## Ge dangling bond with mixed back-bonding (two Si, one Ge) near SiO2-covered relaxed Si0.5Ge0.5(001), 0.9 Å into the Si0.5Ge0.5 from interface 1, total charge 0, reaction: Ge-H → H in one of that atom's back bonds
RPBE + transition-state theory with a kT/h prefactor results
remark: one path at one site in one model; the products have a lower arrangement; the same calculation in HSE06 missed its lab check
log10 k_r (s⁻¹, ZPE-corrected, T = 125 °C): 10.4
log10 k_r (s⁻¹, ZPE-corrected, T = 400 °C): 11.6